Calculated properties

binary-encounter-Bethe (BEB) theory on Hartree-Fock orbitals with an ωB97M-V threshold predicts that gaseous Ga(OiPr)2 (name: diisopropoxogallium) (remark: not checked against measurements) has a maximum total electron-impact ionization cross section of 21.2 Å² and an electron impact energy at maximum σ_ion of 82 eV.
binary-encounter-Bethe (BEB) theory on Hartree-Fock orbitals with an ωB97M-V threshold gives gaseous PtMe2(cod) (name: (1,5-cyclooctadiene)dimethylplatinum) (remark: not checked against measurements; Hartree-Fock's electronic state may differ from DFT's) a maximum total electron-impact ionization cross section of 31.1 Å² and an electron impact energy at maximum σ_ion of 75 eV.
binary-encounter-Bethe (BEB) theory on Hartree-Fock orbitals with an ωB97M-V threshold gives gaseous MoCp(CO)(NO) (name: carbonyl(cyclopentadienyl)(nitrosyl)molybdenum) (remark: not checked against measurements; its ionization threshold is unsure; Hartree-Fock's electronic state may differ from DFT's) a maximum total electron-impact ionization cross section of 21.2 Å² and an electron impact energy at maximum σ_ion of 79 eV.
binary-encounter-Bethe (BEB) theory on Hartree-Fock orbitals with an ωB97M-V threshold predicts that gaseous BFBr (name: bromofluoroboron) (remark: not checked against measurements) has a maximum total electron-impact ionization cross section of 6.36 Å² and an electron impact energy at maximum σ_ion of 74 eV.